At the PBE0-D3(BJ) level, the gas-phase reaction GaCp3 + H2O → GaCp2(OH) + CpH (remark: not checked against measurements; the barrier from the reactants' complex may be much higher) shows an enthalpy of activation at 298 K (one step, relative to separated reactants) of 6.1 kJ/mol and a S(TS) − ΣS(separated reactants) at 298 K and 1 bar, one step of -164 J/(mol K).
According to r2SCAN-D4//PBE0-D3(BJ), the gas-phase reaction InMe2(NEt2) → InMe2(NHEt) + C2H4 (remark: not checked against measurements) has a Δ‡H at 298 K (one step) of 242.7 kJ/mol.
At the CCSD(T)//PBE0-D3(BJ) level, the gas-phase reaction Hf(OMe)4 + H2O → Hf(OH)(OMe)3 + MeOH (remark: not checked against measurements; the saddle lies below the separated products; the reactants first form a complex; the barrier from the reactants' complex may be much higher) shows an enthalpy of activation at 298 K (one step, relative to separated reactants) of -5.9 kJ/mol.
At the CCSD(T)//ωB97X-D3(BJ) level, the addition reaction MoO2Br2 + NH3 → MoO(NH2)(OH)Br2 in the gas phase (remark: not checked against measurements; its basis overbinds saddles with such heavy atoms, so the barrier is probably too low) shows a 298 K activation enthalpy for the singlet channel measured from the separated-reactant asymptote of 104.4 kJ/mol.
According to CCSD(T)//PBE0-D3(BJ), the gas-phase reaction Si(nPr)4 → SiH(nPr)3 + propene (remark: not checked against measurements) has a Δ‡H at 298 K (one step) of 348.4 kJ/mol.
At the ωB97M-V//ωB97X-D3(BJ) level, the gas-phase reaction Ta((CH3)3CN)(N(CH3)2)3 + NH3 → Ta((CH3)3CNH)(N(CH3)2)3(NH2) (remark: not checked against measurements) shows a 298 K activation enthalpy for the singlet channel measured from the separated-reactant asymptote of 52.7 kJ/mol.
At the ωB97M-V//PBE0-D3(BJ) level, the gas-phase reaction Ta(vinyl)F4 → TaHF4 + C2H2 (remark: not checked against measurements) shows a Δ‡H at 298 K (one step) of 197.7 kJ/mol, a one-step activation free energy at 298 K and 1 bar of 198 kJ/mol, a one-step activation free energy at 500 K and 1 bar of 198 kJ/mol and a one-step activation free energy at 700 K and 1 bar of 199 kJ/mol.
At the PBE0-D3(BJ) level, the gas-phase reaction Ta(NMe2)5 + H2O → Ta(NMe2)4(OH) + HNMe2 (remark: not checked against measurements; the reactants first form a complex; the barrier from the reactants' complex may be much higher) shows an enthalpy of activation at 298 K (one step, relative to separated reactants) of -12.8 kJ/mol and a S(TS) − ΣS(separated reactants) at 298 K and 1 bar, one step of -165 J/(mol K).
According to CCSD(T)//PBE0-D3(BJ), the gas-phase reaction NbMe5 + NH3 → NbMe4(NH2) + CH4 (remark: not checked against measurements; the barrier from the reactants' complex may be much higher) has an enthalpy of activation at 298 K (one step, relative to separated reactants) of 42.0 kJ/mol.
At the ωB97M(2)//PBE0-D3(BJ) level, the gas-phase reaction GaH2(iPr) → GaH + C3H8 (remark: not checked against measurements) shows a Δ‡H at 298 K (one step) of 229.2 kJ/mol.
At the ωB97M-V//PBE0-D3(BJ) level, the gas-phase reaction TiCp2Cl2 + H2O → TiCp2Cl(OH) + HCl (remark: not checked against measurements; the barrier from the reactants' complex may be much higher) shows an enthalpy of activation at 298 K (one step, relative to separated reactants) of 89.1 kJ/mol, a Gibbs free energy of activation at 298 K and 1 bar (one step, relative to separated reactants) of 137 kJ/mol, a Gibbs free energy of activation at 500 K and 1 bar (one step, relative to separated reactants) of 170 kJ/mol and a Gibbs free energy of activation at 700 K and 1 bar (one step, relative to separated reactants) of 203 kJ/mol.
At the PBE0-D3(BJ) level, the gas-phase reaction AsH2(OtBu) → AsH + tBuOH (remark: not checked against measurements; the products need a change of spin) shows a Δ‡H at 298 K (one step) of 198.0 kJ/mol and a ΔS^‡ for one step at 298 K, 1 bar of 0 J/(mol K).